Calculations on CuSe2Y (P2/m) with BLYP yield a calculated minimum direct band gap of 1.213 eV.
Calculations on Al2BInN4 (P-42m) with hybrid DFT (HSE06) yield a calculated minimum direct band gap of 3.328 eV.
Calculations on HfPt5 (Cmmm) with DFT-PBEsol yield a ΔH_f of -0.74 eV atom⁻¹.
Calculations on Hf2CuSn (P4/mmm) with hybrid DFT (HSE06) (remark: without LO-TO splitting) yield a highest optical phonon frequency at Γ of 191 1/cm.
Calculations on BaNi2O7Si2 (I4/mmm) with HISS (remark: not the ground state) yield a calculated band gap E_g of 4.94 eV.
With DFT-PBEsol, we obtain for γ′-AlPt3 (-1.6% equibiaxial strain in (110)) a mean atomic volume of 14.3 Å3/atom.
With DFT (r2SCAN), we obtain for AgAl3Cu2S6 (C2) a ΔH_f of -0.94 eV atom⁻¹.
With DFT (r2SCAN), we obtain for SSb2Sc3 (P-3m1) a mean atomic volume of 22.7 Å3/atom.